Simulation summary

Within rev-vdW-DF2, a CuSr2(101) slab (I4/mcm) (film thickness 12.9 Å) is found to have a vacuum work function of 2.56 eV. an Al2NiTi(11-20) slab (P3m1) (film thickness 9.8 Å) was studied in DFT (r2SCAN), where its vacuum work function equals 3.64 eV. a SnTiZr(001) slab (I4/mmm) (film thickness 7.8 Å) was studied in DFT-LDA, where its vacuum work function equals 3.47 eV. A (010) surface slab of CoFe3Mn (≈8-Å-thick layer with the outermost Mn substituted by Pd, indices in the ordered crystal's lattice basis) was studied in DFT (r2SCAN), where its vacuum work function equals 4.86 eV. The (100) surface of Np (P4/nmm) (4.6 Å film) was studied in DFT (PBEsol), where its vacuum work function equals 3.61 eV. Within hybrid DFT (HSE06), a TaTiB3(001) slab (Cmcm) (film thickness 6.1 Å) is found to have a vacuum work function of 4.27 eV. The (001) surface of Au8Sn (I4/mmm) (8.2 Å film) was studied in HSE12, where its vacuum work function equals 4.87 eV. The (11-20) surface of LaNiSb (P63/mmc) (10.9 Å film) was studied in WC, where its vacuum work function equals 3.45 eV. Within DFT (PBEsol), a MnV10(001) slab (C2/m) (film thickness 9.7 Å) is found to have a vacuum work function of 3.99 eV. A (001) surface slab of PdRh4 (thickness ≈ 14 Å, indexed as {110} in the underlying cubic cell, Pt substituted for the outermost Rh) was studied in hybrid DFT (HSE06), where its vacuum work function equals 5.43 eV. a Ti2ZrC3(110) slab (I4/mmm) (film thickness 8.9 Å) was studied in HISS, where its vacuum work function equals 4.30 eV. a Rh3MnSc2(010) slab (Cmmm) (film thickness 19.7 Å) was studied in DFT (PBEsol), where its vacuum work function equals 4.11 eV. a NiCo6Ti5(001) slab (Immm) (film thickness 11.8 Å) was studied in DFT (r2SCAN), where its vacuum work function equals 4.46 eV. Within HISS, an AgPdLa2Ge2(11-20) slab (P-6m2) (film thickness 4.4 Å) is found to have a vacuum work function of 3.96 eV. an AlRh2Sc3(110) slab (P4/mmm) (film thickness 9.1 Å) was studied in DFT (r2SCAN), where its vacuum work function equals 3.96 eV. Within mBEEF, an In2La3(010) slab (Immm) (film thickness 11.1 Å) is found to have a vacuum work function of 4.03 eV. Within SOGGA, the (110) surface of HfRuFeGa (F-43m) (4.3 Å film) is found to have a vacuum work function of 4.02 eV. a GaMg2Ge(010) slab (P2_1/m) (film thickness 7.9 Å) was studied in DFT-LDA, where its vacuum work function equals 4.31 eV. Within DFT-LDA, a CrCu2Na2Te4(010) slab (C2/m) (film thickness 7.9 Å) is found to have a vacuum work function of 4.47 eV. A (10-10) surface slab of WV2 (t_film ≈ 11 Å, surface ∥ parent {211}_cubic) was studied in HISS+SOC, where its vacuum work function equals 3.80 eV. Within DFT (r2SCAN), the (010) surface of PdNiTe (Pnma) (7.5 Å film) is found to have a vacuum work function of 4.78 eV. an Y3MgN(10-10) slab (R-3c) (film thickness 3.9 Å) was studied in BEEF-vdW, where its vacuum work function equals 2.98 eV. As measured, CrB (Cmcm) has a work function of 3.02 eV (extrapolated to 0 K from linear high-temperature dependence). Within hybrid DFT (HSE06), the (100) face of CrB (chromium monoboride) (Cmcm) (film thickness 8.7 Å) is found to have a vacuum work function of 4.32 eV. Within TM, a GaRu2W(110) slab (P4/mmm) (film thickness 8.4 Å) is found to have a vacuum work function of 4.86 eV.